Within r2SCAN meta-GGA, the (100) surface of Sc5Rh2In4 (space group Pbam) (ending in Sc over In) is found to have an out-of-plane displacement of outer scandium atoms (positive away from the slab centre) of -0.36 Å. Within r2SCAN with HSE06 band edges, the point defect Li_Mg in Ba1 Mg3 N4 Ti1 (space group Cm, no. 8) (site 2a at 0.18 0 0.56) is found to have a (0/-) defect level above the top of the valence band of 0.73 eV and a (0/-) defect level below the bottom of the conduction band of 2.60 eV. The point defect Cu_Be in B3 BeTe (in the growth that favours it most) was studied in r2SCAN with HSE06 band edges, where its formation energy with the Fermi level at midgap equals -0.10 eV. The (11-20) surface of MnCN2 (space group R-3m) (ending in MnCN2 over MnCN2) was studied in r2SCAN meta-GGA, where its out-of-plane displacement of outer nitrogen atoms (positive away from the slab centre) equals -0.03 Å, its out-of-plane displacement of outer manganese atoms (positive away from the slab centre) equals -0.19 Å and its out-of-plane displacement of outer carbon atoms (positive away from the slab centre) equals -0.01 Å. A small electron polaron in O3 Pd1 Se1 (space group P2₁/m, no. 11) was studied in r2SCAN+rVV10, where its trapping energy E_trap equals 0.21 eV, its energy level below the conduction band minimum equals 0.74 eV, its lattice deformation energy equals 0.53 eV and its hopping barrier equals 0.15 eV. Al4 Ba1 Se7 (space group Pc, no. 7) was studied in r2SCAN+rVV10, where its shortest Al–Se distance equals 2.34 Å and its shortest Ba–Se distance equals 3.42 Å. A randomly substituted solid solution of (AlₓDy₁₋ₓ)₂O₃ (x = 0.9375) (space group R3̄c, no. 167) was studied in HSE06 hybrid DFT (remark: 4f levels left out), where its calculated energy band gap equals 7.44 eV. Within r2SCAN+rVV10 with HSE06 band edges, the point defect F_Se in monoclinic InSe is found to have a (+/-) defect level above the top of the valence band of 1.19 eV and a (+/-) defect level below the bottom of the conduction band of 0.39 eV. Within HSE06 hybrid DFT, the (Si_Ge + Si_Ge) complex in α-quartz GeO₂ is found to have a defect magnetic moment μ in the q = 0 state of 0 μ_B. Within r2SCAN meta-GGA, the (001) surface of BaPtZnSn2 (space group P4/nmm) (ending in half a plane of Ba over Pt and, on the other side, ending in half a plane of Ba over Sn) is found to have a mean surface excess energy per unit area of 0.94 J/m^2 and a tensile surface stress averaged over both faces and all in-plane directions of 0.4 N/m. Interstitial F in Ca4Si2O7F2 (space group P21/c) (in the growth that favours it most) was studied in r2SCAN with HSE06 band edges, where its formation energy with the Fermi level at midgap equals 0.64 eV. A neutral Pd vacancy in CsPd2Bi2 (space group C2/m) (Pd-rich) was studied in r2SCAN+rVV10, where its E_f (unrelaxed) equals 1.08 eV and its total moment difference (final − initial) equals 0.0 μ_B.